Simulation summary

We ran PET-OMat-S (machine-learned potential) on monoclinic Ni$_4$SiGe$_3$ (Pm) and found that its heat of formation is -0.33 eV/atom.